First-principles data

compound & symmetry & system & theory & remark & surface energy γ [J m⁻²] \\
\hline
rock salt NdO & - & (001) slab, 5.0 Å film & DFT-PBEsol & doubtful: it includes the strain energy of another functional's geometry & 1.18 \\
hexagonal PtMg2Si & P63/mmc & (10-10) slab, 7.4 Å film & DFT-PBE & doubtful: it includes the strain energy of another functional's geometry & 1.42 \\
trigonal NiPd5 & P-3m1 & (10-10) slab, 4.8 Å film & PET-OMat-S (machine-learned potential) & - & 1.51 \\
GaInO3 & R-3 & (0001) surface, 18.8 Å film & DFT-PBE & doubtful: it includes the strain energy of another functional's geometry & 1.03 \\
MgCd & Pmma & (110) surface, 6.9 Å film & DFT-PBEsol & doubtful: it includes the strain energy of another functional's geometry & 0.84 \\
orthorhombic Zn2MgTe3 & Imm2 & (100) slab, 8.7 Å film & PET-OMAD-S (machine-learned potential) & - & 0.31 \\
orthorhombic TiZrSi4 & Amm2 & (010) slab, 5.4 Å film & DFT (r2SCAN) & - & 2.12 \\
AgGaO2 & P3m1 & (11-20) surface, 4.8 Å film & MACE-MPA-0 (machine-learned potential) & doubtful: the cells may differ in a second way, such as a distortion that only some of them made, so their differences needn't come from the stated change & 0.13 \\